SnSi2Ge3 (space group P3m1) by r2SCAN => E_f 0.09 eV atom⁻¹
B3AlAsSb3 (space group P3m1) by PBEsol => B0 86 GPa
Zn5S3Se2 (space group R3m) by r2SCAN => average volume per atom 20.8 Å3/atom
ScGeO (space group P4/nmm) by optB86b-vdW (remark: doubtful) => average DOS within approximately ±0.2 eV of the Fermi level 0.383 states/eV per atom